DFT results

r2SCAN+rVV10 predicts that the reaction HfCp(NMe2)3 → Hf(C5H5)(NMe2)2* + NMe2* (HfCp(NMe2)3 = (cyclopentadienyl)tris(dimethylamido)hafnium) at a full inhibitor layer of bis(dimethylamino)dimethylsilane (bound by SiMe2(NMe2)2 → SiC4H12N* + C2H6N*; 1.3 per nm²) on clean W(110) surface (supercell area of 1.48 nm²) (remark: an unconfirmed saddle; the inhibitors move aside, over an unknown barrier) has a Bader charge on the reacting W atom in the transition state of 0.22 e, a Bader charge on the reacting Hf atom in the transition state of 2.25 e and a Bader charge on the reacting N atom in the transition state of -1.16 e.